| compound | case | method | remark | result |
|---|---|---|---|---|
| clean Cu(111) surface | reaction AlHMe2 → AlMe2* + H* (AlHMe2 = hydridodimethylaluminium) at a full inhibitor layer of butanethiol (bound by BuSH → C4H9S* + ½ H2; 6.1 per nm²), 1.48 nm² periodic slab, gas held at 10 Pa | transition-state theory on rev-vdW-DF2//r²SCAN+rVV10 | not checked against measurements; from a constrained structure, not a true saddle; the top may be a constrained point on the way into the layer; with estimated vibrations | log10 of the first-order rate constant for reaction of the adsorbed species, in s⁻¹, at 250 °C -10.7 |
| clean (100) surface of TiN | reaction [C3H3N2]* + Ru(tmm)(CO)3 → [C3H3N2]Ru(tmm)(CO)2* + CO (Ru(tmm)(CO)3 = tricarbonyl(trimethylenemethane)ruthenium) at a full inhibitor layer of imidazole (bound by imidazole → C3H3N2* + ½ H2; 3.9 per nm²), less one molecule per cell,, A = 1.78 nm² per cell | r²SCAN+rVV10 | not checked against measurements; an unconfirmed saddle | apparent barrier (transition state vs. separated reactants) 0.03 eV; activation energy from the adsorbed state 1.32 eV |
| a-HfO2 with a surface OH coverage of 6.7 per nm² | tetraisopropoxohafnium adsorbed on a full inhibitor layer of bis(dimethylamino)dimethylsilane (bound by SiMe2(NMe2)2 + H* → SiC4H12N* + C2H7N; 1.7 per nm²), 1.19 nm² periodic slab, gas held at 10 Pa | transition-state theory on HSE06-D3(BJ)//r²SCAN+rVV10 | not checked against measurements; crowded by its periodic images; one patch of a glass that a learned potential made; with estimated vibrations | common logarithm of the fraction of sites occupied by the intact molecule at equilibrium at 250 °C, disregarding reactions -5.8 |
| clean W(110) surface | tris(methylcyclopentadienyl)yttrium adsorbed on a full inhibitor layer of aniline (bound by aniline → C6H6N* + ½ H2; 2.7 per nm²), less one molecule per cell,, A = 1.48 nm² per cell | transition-state theory on optB88-vdW//r²SCAN+rVV10 | not checked against measurements; with estimated vibrations | E_a(molecular desorption, 250 °C) in the Arrhenius rate law 1.58 eV; base-10 logarithm of the rate constant for desorption of the intact molecule in s⁻¹ at 150 °C 1.0; base-10 logarithm of the rate constant for desorption of the intact molecule in s⁻¹ at 250 °C 4.6; base-10 logarithm of the rate constant for desorption of the intact molecule in s⁻¹ at 350 °C 7.1 |
| α-cristobalite SiO2(101) slab terminated with chlorine at 4.9 atoms/nm² | reaction Cl* + HfCp(NMe2)3 → NMe2* + Hf(C5H5)Cl(NMe2)2 (HfCp(NMe2)3 = (cyclopentadienyl)tris(dimethylamido)hafnium), 1.63 nm² periodic slab, gas held at 10 Pa | transition-state theory on r²SCAN+rVV10 | this method missed its lab check on sticking probabilities; a lower path may exist | log10 of the net rate per site in s⁻¹ at 150 °C, ignoring competing reactions -8.2; log10 of the net rate per site in s⁻¹ at 250 °C, ignoring competing reactions -7.4; log10 of the net rate per site in s⁻¹ at 350 °C, ignoring competing reactions -6.8; log10 of the net rate per site in s⁻¹ at 450 °C, ignoring competing reactions -6.4 |
| hydroxylated monoclinic ZrO2(-111), with 4.5 bridging OH per nm², carrying the product of O-H* + Mo(NMe2)4 → O-Mo(NMe2)3* + HNMe2 | reaction Mo(NMe2)3* + H2 → MoH(NMe2)2* + HNMe2 (with further changes of bonds), 1.33 nm² cell | r²SCAN+rVV10 | the precursor's own reaction is doubtful | d_TS(H–N) of the bond formed in the reaction 1.38 Å; d_TS(Mo–H) of the bond formed in the reaction 1.83 Å; interatomic H–H distance at the TS for a bond that breaks 0.94 Å; d_TS(Zr–N) of the bond cleaved in the reaction 2.47 Å; d_TS(Mo–N) of the bond cleaved in the reaction 2.39 Å; lower bound on the saddle-point imaginary frequency 622 1/cm |
| Ru(0001)-(1×1)-H with H in fcc sites | reaction RuCp2 → Ru(C5H5)* + C5H5* (RuCp2 = bis(cyclopentadienyl)ruthenium), 1.01 nm² periodic slab, gas held at 10 Pa | transition-state theory on r²SCAN+rVV10 | this method missed its lab check on sticking probabilities; another reaction may be faster; the product can fall back, so it assumes a further step that takes 1 s; the saddle covers only part of the step; the saddle may be that of another motion; with estimated vibrations | log10 of the net rate per site in s⁻¹ at 150 °C, ignoring competing reactions -17.1; log10 of the net rate per site in s⁻¹ at 250 °C, ignoring competing reactions -15.2; log10 of the net rate per site in s⁻¹ at 350 °C, ignoring competing reactions -14.8; log10 of the net rate per site in s⁻¹ at 450 °C, ignoring competing reactions -14.5 |
| clean p(2×2)-reconstructed Si0.5Ge0.5(100) surface with asymmetric dimers | reaction Si3H8 → SiH2(SiH3)* + SiH3*, A = 1.22 nm² per cell | rev-vdW-DF2//r²SCAN+rVV10 | r2SCAN+rVV10 missed its lab check on barriers; a higher saddle may lie on the way; a lower path may exist; an unconfirmed saddle; one random arrangement of the alloy | activation energy from the adsorbed state 0.34 eV; apparent barrier (transition state vs. separated reactants) -0.37 eV |